{"compound": "HfS2", "system": "sheet, on the lattice of TiS2", "method": "PBE", "ionisation energy [eV]": 5.8}